DFT results

A neutral N vacancy in SrLaRh2N2 [P-4m2] (24-atom cell, from the pure elements) was studied in PET-OMat-S (machine-learned potential), where its formation enthalpy equals 2.82 eV.
Within LDA, a neutral missing copper atom (next to 10 Cu) in triclinic YCu11Zn [P-1, #2] (26-atom cell, from the pure elements) (remark: doubtful: it includes the strain energy of another functional's geometry) is found to have a formation enthalpy of 1.35 eV.
The neutral hydrogen interstitial in rhombohedral Ca2Rh3Ni [R-3m, #166] (24-atom cell, from the pure elements) was studied in MACE-MPA-0 (machine-learned potential), where its formation enthalpy equals -0.43 eV.
Neutral interstitial cesium in orthorhombic Cs2SeS2 [Cmc21, #36] (40-atom cell, from the pure elements) was studied in r2SCAN+rVV10 (remark: doubtful), where its formation enthalpy equals 0.79 eV.
Within SevenNet-l3i5 (machine-learned potential), a neutral missing yttrium atom in monoclinic MgY2HfO6 [P21/c, #14] (40-atom cell, from the pure elements) is found to have a formation enthalpy of 12.21 eV.
A neutral missing copper atom (site 1 of 3) in η2-AlCu (30-atom cell, Al-rich) was studied in PBEsol, where its formation enthalpy equals 0.61 eV.
Within r2SCAN, a neutral missing chlorine atom (site 2 of 2) in monoclinic Cs4HCl2Br [P2/m, #10] (32-atom cell, from the pure elements) is found to have a formation enthalpy of 4.65 eV.
A neutral gallium-on-selenium antisite (site 2 of 3) in monoclinic ordered GaSe0.5S0.5 [Cm, #8] (36-atom cell, from the pure elements) was studied in r2SCAN+D3(BJ), where its formation enthalpy equals 3.34 eV.
A neutral tin-on-tellurium antisite (3-fold site) in monoclinic ordered Sn0.2Ge0.8Se0.6Te0.4 [Cm, #8] (30-atom cell, from the pure elements) was studied in AM05 (remark: doubtful: it includes the strain energy of another functional's geometry), where its formation enthalpy equals 1.33 eV.
A neutral missing lanthanum atom (13-fold site) in orthorhombic La2RhPtZn4 [Amm2, #38] (32-atom cell, from the pure elements) was studied in HSE06 (remark: doubtful: it includes the strain energy of another functional's geometry), where its formation enthalpy equals 3.18 eV.
A neutral missing scandium atom in orthorhombic Sc2ZrO [Cmmm, #65] (36-atom cell, from the pure elements) was studied in PBEsol, where its formation enthalpy equals 2.25 eV.
Within r2SCAN, a neutral missing magnesium atom (next to 2 Al, 8 Mg and 2 Zn) in monoclinic Mg6ZnAl [C2/m, #12] (32-atom cell, from the pure elements) (remark: doubtful) is found to have a formation enthalpy of 0.78 eV.
A neutral missing scandium atom (next to 6 Sc and 6 Y) in tetragonal Y5Sc3 [P4mm, #99] (32-atom cell, Sc-rich) was studied in r2SCAN, where its formation enthalpy equals 1.50 eV.
A neutral missing magnesium atom in cubic MgY3N [Pm-3m, #221] (40-atom cell, from the pure elements) was studied in PBEsol, where its formation enthalpy equals 2.23 eV.
Within vdW-DF-cx, a neutral missing nitrogen atom (next to 3 Al and 1 Nb) in trigonal Nb3AlC2N2 [P3m1, #156] (32-atom cell, from the pure elements) (remark: doubtful: it includes the strain energy of another functional's geometry) is found to have a formation enthalpy of 4.30 eV.
A neutral missing chlorine atom (site 1 of 3) in orthorhombic TlMo2O2Cl7 [Pmmn, #59] (24-atom cell, from the pure elements) was studied in LDA (remark: doubtful: it includes the strain energy of another functional's geometry), where its formation enthalpy equals 2.34 eV.
A neutral tellurium-on-palladium antisite (site 1 of 5) in tetragonal CrPd14Te [P4/mmm, #123] (32-atom cell, from the pure elements) was studied in SevenNet-0 (machine-learned potential), where its formation enthalpy equals -0.64 eV.
A neutral missing cadmium atom (site 2 of 4) in orthorhombic ordered Cd0.8Hg0.2S0.2Se0.8 [Imm2, #44] (30-atom cell, from the pure elements) was studied in PBEsol, where its formation enthalpy equals 3.47 eV.
A neutral Ca vacancy (11-fold site) in Ca4Ni3Bi8 [P-4m2] (30-atom cell, from the pure elements) was studied in MACE-MPA-0 (machine-learned potential), where its formation enthalpy equals 2.34 eV.
A neutral missing copper atom (next to 4 Cu, 4 Ga and 4 Pd) in orthorhombic Pd3Cu3Ga2 [Pmmm, #47] (32-atom cell, from the pure elements) was studied in optB88-vdW (remark: doubtful: it includes the strain energy of another functional's geometry), where its formation enthalpy equals 0.47 eV.
Within PBEsol, a neutral missing cobalt atom (site 3 of 3) in hexagonal Co7Pd [P-6m2, #187] (24-atom cell, Co-rich) is found to have a formation enthalpy of 1.99 eV.
A neutral Sc-on-Al antisite in ScFe2Al4 [I4/mmm] (28-atom cell, from the pure elements) was studied in PBEsol, where its formation enthalpy equals 1.03 eV.
A neutral missing silver atom in cubic SrPd4Ag [F-43m, #216] (24-atom cell, from the pure elements) was studied in OFR2, where its formation enthalpy equals 0.75 eV.
Within mBEEF, a neutral Ni vacancy in Fe3Ni [R-3m] (32-atom cell, Ni-rich) (remark: doubtful: it includes the strain energy of another functional's geometry) is found to have a formation enthalpy of 2.16 eV.
A neutral missing aluminum atom in monoclinic Ca6ZnAl [C2/m, #12] (32-atom cell, from the pure elements) was studied in HSE06 (remark: doubtful: it includes the strain energy of another functional's geometry), where its formation enthalpy equals 1.01 eV.
A neutral missing tellurium atom (4-fold site) in monoclinic Pd3Te4 [C2/m, #12] (28-atom cell, Pd-rich) was studied in MS-PBEl (remark: doubtful: it includes the strain energy of another functional's geometry), where its formation enthalpy equals 0.38 eV.
Within HSE06, a neutral B interstitial in TiMo2Al2 [P4/mbm] (30-atom cell, from the pure elements) (remark: doubtful: it includes the strain energy of another functional's geometry) is found to have a formation enthalpy of 0.35 eV.
Within PBEsol, a neutral missing copper atom in cubic AgCu4In [F-43m, #216] (24-atom cell, from the pure elements) is found to have a formation enthalpy of 0.91 eV.
Within PET-MAD-S 1.6 (machine-learned potential), a neutral vanadium-on-silicon antisite (next to 2 Hf, 2 Si and 4 Ti) in triclinic HfTi2VSi8 [P1, #1] (36-atom cell, from the pure elements) is found to have a formation enthalpy of 1.09 eV.
A neutral Sr vacancy in Ba8Sr2Ca [P-1] (33-atom cell, from the pure elements) was studied in PBEsol, where its formation enthalpy equals 1.07 eV.
Within PBEsol, a neutral Sb vacancy in Zr6GeSb2 [P31m] (27-atom cell, from the pure elements) is found to have a formation enthalpy of 4.20 eV.
Within HSE06+D3(BJ), neutral interstitial zirconium in trigonal ZrVAt6 [P-31m, #162] (24-atom cell, from the pure elements) (remark: doubtful: it includes the strain energy of another functional's geometry) is found to have a formation enthalpy of 0.66 eV.